Q: What does HSE give for AlSi3C3N (Pmm2)?
A: The theoretical smallest valence-to-conduction band separation at the same k-point is 2.32 eV, the density ρ is 3.24 g/cc and the energy relative to the most stable decomposition products is 79 meV per atom.

Q: What does HSE give for cubic BAs (F-43m)?
A: The theoretical smallest valence-to-conduction band separation at the same k-point is 4.11 eV.
Experimentally, it has a smallest direct gap of 4.12 eV (298 K, ellipsometry).

Q: What does HSE give for tetragonal GaP (P4₂/mnm, #136)?
A: The theoretical smallest valence-to-conduction band separation at the same k-point is 2.08 eV.
When GaP (F-43m) is measured, the smallest direct gap is 2.9 eV (0 K).

Q: What does HSE give for CdBeTe2 (I-42d)?
A: The theoretical smallest valence-to-conduction band separation at the same k-point is 2.73 eV.